crystal; space group; case; method; remark; me* [m₀]
cristobalite-type BPO4; I-4, #82; -0.5% strain applied along the [100] axis; DFT-PBE; -; 0.58
Al2Ga6Te3Se3S2; Pm; at 3 GPa; PBE+D3(BJ); -; 0.51
NiPdCs4As4; C2/m, #12; -; DFT-PBEsol; -; 0.63
WSeS; -; sheet, +2.25% uniaxial strain along a shortest lattice vector; GFN1-xTB (tight binding); -; 0.41
CdZnSe2; P-4m2; -; DFT-r2SCAN; -; 0.11
ZrAl2SrO6; R32, #155; -; DFT-PBE; -; 2.09
CdZnTe2; P-4m2; +1.6% uniaxial strain along [001]; DFT-PBEsol; -; 0.07
VTa3O10; Pm, #6; (001)-plane biaxial strain: +1.6%, cell clamped out of plane; DFT-r2SCAN; doubtful; 2.95
Tl2InCl3; Cmmm; -; WC; doubtful; 0.19
AlB3P4; P-43m, #215; -; PW91; -; 0.33
TiSiC2; P6_3mc, #186; -; RPBE; -; 0.38
In3BN4; Cmc2_1, #36; -; PBE+D3(BJ); doubtful: the gap is so narrow that the bands may be inverted; 0.07
PbCdS2; P3m1; -; DFT-r2SCAN; -; 0.42
PbCsIClBr; Pmmm, #47; -; DFT-PBE; -; 0.19
ScSi2NbO8; I-4m2, #119; (110) biaxial strain, ε = -3.6%; DFT-r2SCAN; -; 1.67
SnGeBi4Te8; -; two-dimensional structure; GLLB-SC; -; 0.12